Calculated properties

| compound | symmetry | system | theory | remark | result |
|---|---|---|---|---|---|
| SrIr3Si2 | No. 191 | - | r²SCAN | - | absolute value of the nuclear quadrupole coupling constant of iridium 229 MHz; highest-frequency Ir NQR line 115 MHz |
| PbCuOsO5 | C2/c | - | r2SCAN+U | - | main component V_zz of the EFG tensor at Os 18.3 ×10²¹ V/m²; electric field gradient asymmetry η at the osmium nucleus 0.62; absolute value of the nuclear quadrupole coupling constant of osmium 381 MHz; highest-frequency Os NQR line 203 MHz |
| BaAu2As2 | C2/m | 197Au Mössbauer spectrum | r²SCAN | - | ΔE_Q(Au) -0.85 mm/s; main component V_zz of the EFG tensor at Au -7.84 ×10²¹ V/m²; electric field gradient asymmetry η at the gold nucleus 0.39 |
| PtGa3 | Cmcm | - | r²SCAN | - | main component V_zz of the EFG tensor at Pt 12.1 ×10²¹ V/m²; electric field gradient asymmetry η at the platinum nucleus 0.20 |
| Ca2TaIr4Ga3 | P-4m2 | - | r²SCAN | - | main component V_zz of the EFG tensor at Ta 2.33 ×10²¹ V/m² |
| Pd7Pt2In3 | Fmmm | - | r²SCAN | - | main component V_zz of the EFG tensor at Pt -7.50 ×10²¹ V/m²; electric field gradient asymmetry η at the platinum nucleus 0.13 |
| BaAs2O6 | No. 15 | interstitial Ba, in the growth regime where the defect forms most readily | r2SCAN with HSE06 band edges | further charges may be stable | E_form (E_F at midgap) 4.10 eV |
| CaPtAu2 | No. 123 | 197Au Mössbauer resonance | r²SCAN | - | ΔE_Q(Au) 2.04 mm/s; main component V_zz of the EFG tensor at Au 17.1 ×10²¹ V/m²; electric field gradient asymmetry η at the gold nucleus 0.88 |
| Ca2Bi2Se5 | No. 164 | hole-type charge carriers | HSE06 + SOC | - | thermoelectric power (TEP) at room temperature with doping of 1e+21 per cubic centimetre 28 μV/K |
| Si3N4 (10−10) (α-silicon nitride structure)/CuZn (110) interface | - | - | r2SCAN+rVV10 with HSE06 band edges | - | barrier height Φ_Bn 3.76 eV |
| Cu2AuIn4 | No. 166 | - | r²SCAN | - | main component V_zz of the EFG tensor at Au -23.5 ×10²¹ V/m²; electric field gradient asymmetry η at the gold nucleus 0.01 |
| amorphous Al0.8Ge0.2O1.6/4H-SiC heterojunction | - | - | r²SCAN | a learned potential made the glass | density ρ of the insulating film 3.375 g/cm^3; insulator's high-frequency relative permittivity ε_∞ 2.780 |